Simulation summary

[ωB97M-V//ωB97X-D3(BJ)] gas-phase dissociative electron attachment e⁻ + Ru(C4H6) → Ru⁻ + 1,3-C4H6, ligand: butadiene (remark: not checked against measurements; an atom's spin-orbit lowering may be too small): Eth (thermochemical, 0 K) = 1.36 eV
[PBE0-D3(BJ)//ωB97X-D3(BJ)] the gas-phase dissociative ionization e⁻ + ZnMe(O2CH) → Zn(O2CH) + CH3⁺ + 2 e⁻ (remark: not checked against measurements): Eth (thermochemical, 0 K) = 13.02 eV
[B2GP-PLYP-D3(BJ)//ωB97X-D3(BJ)] gas-phase dissociative ionization e⁻ + Ta(NtBu)(OH) → Ta(NtBu)⁺ + OH + 2 e⁻ (remark: not checked against measurements; a ground state's spin is unsure): Eth (thermochemical, 0 K) = 11.84 eV
[B2GP-PLYP-D3(BJ)//ωB97X-D3(BJ)] gas-phase ion-pair formation e⁻ + ZrCl4(py) → ZrCl3(py)⁺ + Cl⁻ + e⁻, py: pyridine (remark: not checked against measurements): Eth (thermochemical, 0 K) = 6.84 eV